Computed values

r²SCAN gives Cu2GeS3 (Cm) (Cm order) a near-Fermi-level density of states (DOS, window half-width ≈ 0.4 eV) of 0.334 states/eV per atom and a configurational energy (Imm2 ordering taken as zero) of 88.83 meV atom⁻¹.
optPBE-vdW predicts that Sn8GePb7 (P-4) (-2.4% biaxial strain in the (110) plane) has a near-Fermi-level density of states (DOS, window half-width ≈ 0.4 eV) of 0.207 states/eV per atom.
HSE12s gives Ni3Pd3GeSi5 (P4mm) (-2.4% uniaxial strain along [110]) a near-Fermi-level density of states (DOS, window half-width ≈ 0.4 eV) of 0.227 states/eV per atom, an E_strained − E_unstrained of 6.193 meV atom⁻¹ and a uniaxial tensile stress (negative in compression) of -6.377 GPa.
r²SCAN gives WNi5PtCu5 (Cm) (at 2.5 GPa) a near-Fermi-level density of states (DOS, window half-width ≈ 0.4 eV) of 0.570 states/eV per atom.
r²SCAN gives CoCuO4 (I41md) (at 12 GPa) a near-Fermi-level density of states (DOS, window half-width ≈ 0.4 eV) of 0.489 states/eV per atom, a spin polarization near EF of -39.68 % and a maximum local spin moment of 0.877 μ_B.
r²SCAN gives Ta2MoPd9 (P4/mmm) a near-Fermi-level density of states (DOS, window half-width ≈ 0.4 eV) of 0.660 states/eV per atom, a spin polarization near EF of 40.85 % and a maximum local spin moment of 2.602 μ_B.
v2-sregTM predicts that RuMnIr6 (P4/mmm) has a near-Fermi-level density of states (DOS, window half-width ≈ 0.4 eV) of 0.871 states/eV per atom and a maximum local spin moment of 2.863 μ_B.
HISS predicts that Ni2Co2RuSi10 (R3m) (-3.6% biaxial strain in the (0001) plane) has a near-Fermi-level density of states (DOS, window half-width ≈ 0.4 eV) of 0.184 states/eV per atom.
BEEF-vdW gives BiIn2IrO8 (Cmmm) a near-Fermi-level density of states (DOS, window half-width ≈ 0.4 eV) of 0.206 states/eV per atom, a spin polarization near EF of 20.85 % and a maximum local spin moment of 1.001 μ_B.
HSE06 predicts that ordered La3Ga0.75Al0.25 (P4/mmm) has a near-Fermi-level density of states (DOS, window half-width ≈ 0.4 eV) of 0.962 states/eV per atom.
r2SCAN+SOC predicts that AlZnY (P63/mmc) (on the lattice of YZnSn) has a near-Fermi-level density of states (DOS, window half-width ≈ 0.4 eV) of 0.601 states/eV per atom.
PBEsol predicts that MnIr (P4/mmm) has a near-Fermi-level density of states (DOS, window half-width ≈ 0.4 eV) of 0.984 states/eV per atom and a maximum local spin moment of 2.014 μ_B.